Computed values

compound, symmetry, system, method, result
D019 WIr3, P63/mmc, "(10-10) surface, 14.3 Å film", HSE06, work function 5.10 eV
ordered Ta0.5Nb0.5C, "I41/amd, no. 141", "(101) surface, 8.0 Å thick film", HSE06, electronic density of states near the Fermi level (within about 0.2 eV) 0.282 states/eV per atom
CaAuSb, -, "slab cut parallel to the (10-10) plane, film thickness ~8 Å", r²SCAN, E_vac − E_CBM 4.12 eV
Cu3Sn, "P63/mmc, no. 194", "Ni-for-Sn substitution (Ni_Sn), 1 in every 6 substituted", HSEsol, electronic density of states near the Fermi level (within about 0.4 eV) 0.240 states/eV per atom
SrPt4Ga2, "P42/mnm, no. 136", -, MACE-MPA-0 (machine-learned potential), average volume per atom 18.1 Å^3/atom
Zr4ZnGaC2, "P-6m2, no. 187", "(11-20) surface, 4.9 Å thick film", HSE06, electronic density of states near the Fermi level (within about 0.2 eV) 0.623 states/eV per atom
CoPdNi2, "I-4m2, no. 119", "neutral Ni antisite on the Co site (Ni_Co), supercell of 32 atoms", GGA-PBEsol, electronic density of states near the Fermi level (within about 0.4 eV) 1.333 states/eV per atom; spin polarisation of the electronic states near the Fermi level -63.11 %; total spin moment per cell 25.91 Bohr magnetons; max. atomic spin moment ms 1.870 Bohr magnetons
Sc2PS, "Pmmn, no. 59", -, r²SCAN, average volume per atom 18.3 Å^3/atom